Computed values

intermetallic MgAgIn14 in P4/mmm by r²SCAN → heat of formation -0.01 eV atom⁻¹
intermetallic SrCu3 in P6_3/mmc by r²SCAN → σ_abs/V for a small spherical nanoparticle in water at λ = 400–700 nm 28 μm²/μm³, σ_abs/V for a small spherical nanoparticle in water at λ = 700–1350 nm 6.0 μm²/μm³
CsC8 in P6222 by r²SCAN → wavelength at the reflectance minimum 480 nm, reflectivity at the dip wavelength 2 %
Y2AsO in Pmmn by r²SCAN → number of electrons in occupied 2p states per O atom 4.9, occupied O 2p band center relative to the Fermi level -5.67 eV
intermetallic Sc4Ir2Ga in R-3m by r²SCAN → number of electrons in occupied 3d states per Sc atom 1.8, occupied Sc 3d band center relative to the Fermi level -2.19 eV, number of electrons in occupied 5d states per Ir atom 8.1, occupied Ir 5d band center relative to the Fermi level -2.89 eV, number of electrons in occupied 4s states per Ga atom 1.3, occupied Ga 4s band center relative to the Fermi level -6.73 eV
C16H12BrNO3 in P21 by r2SCAN+rVV10 → ⟨q_Bader⟩(C) 0.23 e, ⟨q_Bader⟩(H) 0.12 e, ⟨q_Bader⟩(O) -1.19 e, ⟨q_Bader⟩(N) -1.32 e, ⟨q_Bader⟩(Br) -0.09 e
scandium chromium telluride ScCrTe4 in Imma by r2SCAN+rVV10 → heat of formation -0.67 eV atom⁻¹
metascolecite (CaAl2Si3O10·2H2O) by r²SCAN → C11 114 GPa, C12 39.8 GPa, C13 33.6 GPa, C22 82.2 GPa, C23 35.9 GPa, C33 97.5 GPa
cesium rubidium aluminum fluoride CsRbAl2F8 in R-3 by r²SCAN → average volume per atom 19.3 Å³/atom
intermetallic Sm3Au3Bi4 in I-43d by r2SCAN+rVV10 → average volume per atom 26.0 Å³/atom
rubidium manganese plutonium iodide RbMn2PuI8 in P-3 by r2SCAN+U → occupied Pu 5f band centre relative to the VBM -1.33 eV, number of electrons in occupied 5p states per I atom 5.4, occupied I 5p band centre relative to the VBM -1.74 eV
hafnium vanadium ruthenium boride HfV2Ru5B2 in P4/mbm by r²SCAN → ⟨q_Bader⟩(Hf) 1.46 e, ⟨q_Bader⟩(V) 1.22 e, ⟨q_Bader⟩(Ru) -0.71 e, ⟨q_Bader⟩(B) -0.17 e
silver indium sulfide AgInS2 in R3m by r²SCAN → C11 97.1 GPa, C12 47.8 GPa, C13 54.3 GPa, C33 126 GPa, C44 12.5 GPa, C14 -8.1 GPa
C20H14N2 in P-1 by r2SCAN+rVV10 → ⟨V_Bader⟩(C) 11.8 Å³, ⟨V_Bader⟩(H) 6.0 Å³, ⟨V_Bader⟩(N) 15.4 Å³
europium indium iodide EuInI3 in Cmcm by r2SCAN+rVV10 → abs(m_spin) on Eu (SOC) 6.90 μB, spin contribution to the total magnetic moment with SOC 6.98 μB per formula unit
C36H42O2 in P-1 by r2SCAN+rVV10 → hole effective mass mh* at 8° from the (001) normal 8.6 m₀, valence-band hole effective mass at an angle of 9° to a 42 m₀